{"formula": "Sn-doped Si (Fd-3m, 3.9×10²⁰ cm⁻³, 0.781 at.% substitutional Sn)", "case": "neutral dopants arranged periodically, fixed undoped r2SCAN cell, without spin-orbit interaction", "xc": "r2SCAN meta-GGA", "remark": "not checked against measurements", "number of free carriers per dopant in the host's bands": 0.00}
{"formula": "N-doped Ge (Fd-3m, 6.8×10²⁰ cm⁻³, 1.56 at.% substitutional N)", "case": "neutral dopants on a regular lattice, r2SCAN cell of the dopant-free crystal, SOC off, L valley used for the CBM", "xc": "TASK on r2SCAN geometries", "remark": "not checked against measurements; one dopant per cell can't show mixed charge states", "number of free carriers per dopant in the host's bands": 0.00}
{"formula": "tetragonal SnO2 (P42/mnm) with 4.17% of the Sn atoms replaced by Nb (1.1×10²¹ cm⁻³)", "case": "neutral dopants arranged periodically, fixed undoped r2SCAN cell, without spin-orbit interaction", "xc": "HSE06 on r2SCAN geometries", "remark": "not checked against measurements; one dopant per cell can't show mixed charge states", "number of free carriers per dopant in the host's bands": 0.00}
{"formula": "heavily lead-doped silicon (Fd-3m, 3.12% of sites substituted, 1.5×10²¹ cm⁻³)", "case": "neutral dopants arranged periodically, fixed undoped r2SCAN cell, without spin-orbit interaction", "xc": "HSE06 on r2SCAN geometries", "remark": "not checked against measurements", "number of free carriers per dopant in the host's bands": 0.00, "calculated band gap of the undoped host [eV]": 1.142}
{"formula": "cubic SiC (3C, F-43m) doped with 7.6×10²⁰ cm⁻³ Sn (1.56% of the C sites)", "case": "neutral dopants arranged periodically, fixed undoped r2SCAN cell, without spin-orbit interaction", "xc": "TASK on r2SCAN geometries", "remark": "not checked against measurements", "number of free carriers per dopant in the host's bands": 0.00}
{"formula": "Ge-substituted GaN (P63mc, N-site dopant fraction 2.78%, dopant concentration 1.2×10²¹ cm⁻³)", "case": "neutral dopants arranged periodically, fixed undoped r2SCAN cell, without spin-orbit interaction", "xc": "LAK on r2SCAN geometries", "remark": "not checked against measurements; one dopant per cell can't show mixed charge states", "number of free carriers per dopant in the host's bands": 0.00}
{"formula": "4H-SiC (space group P6₃mc) in which In replaces 2.08% of the C atoms (1.0×10²¹ cm⁻³)", "case": "periodic neutral impurity centers of 3m symmetry, hexagonal site with a first shell of 4 Si, pristine r2SCAN lattice vectors, non-SOC calculation", "xc": "r2SCAN meta-GGA", "remark": "not checked against measurements; another form is close in energy, and other methods may prefer it; one dopant per cell can't show mixed charge states", "number of free carriers per dopant in the host's bands": 0.00}
{"formula": "cubic SiC (3C, F-43m) doped with 7.6×10²⁰ cm⁻³ Ga (1.56% of the C sites)", "case": "neutral dopants arranged periodically, fixed undoped r2SCAN cell, without spin-orbit interaction", "xc": "TASK on r2SCAN geometries", "remark": "not checked against measurements; one dopant per cell can't show mixed charge states", "number of free carriers per dopant in the host's bands": 0.00}